## Mg6Ni16Si7 in Fm-3m
r²SCAN+rVV10 results
modulus of rigidity: 87 GPa
Young's modulus E: 223 GPa

## Sn$_2$Cu$_4$Sr in I4/mcm
PBEsol results
modulus of rigidity: 36 GPa
Young's modulus E: 95 GPa